Calculations on tetragonal As16 Be7 Pb1 Sn8 [No. 82] with r²SCANh yield a calculated VBM–CBM gap of 0.00 eV.

With DFT (r2SCAN), we obtain for the (0 2 1) orthorhombic Pt5 Ta1 Ti2 surface [No. 72] a γ_surf of 2.03 J/m².